DFT results

Within r2SCAN ΔSCF on r2SCAN+rVV10 geometries, a C atom (in C4H14N2OZr; bonded to 3 H and N; one of 4 alike) of the adsorbed product of the step O-Zr(NMe2)3* + H2O → O-Zr(NMe2)2(OH)* + HNMe2 (earlier: Zr(NMe2)4 binds at O-H and loses NMe2 as HNMe2) on a-Ta2O5 (4.7 OH/nm²) (at a coverage of 0.79/nm²) (remark: its lab check passed, but had no case like this; one small patch, and a learned potential made the glass; the surface is metastable, as it has a lower form; one NMe2 had taken a further hydrogen beforehand, which the equation doesn't show; the product may have lower forms) is found to have a BE(C 1s) relative to E_vac of the surface prior to adsorption (single-line experimental calibration) of 290.59 eV.

an isolated Ti adatom at the A-type step (square microfacet) of Rh(111) was studied in r2SCAN+rVV10 (remark: the slab's magnetism may be an artefact), where its energy change on moving from the terrace to the foot of the step equals -0.896 eV.